Simulation summary

Crystal, Symmetry, System, Theory, δ(³¹P) [ppm]
Be2PH, P21/m, element: P, "an NMR calculation (GIPAW in r2SCAN-L, calibrated on measured shifts)", -491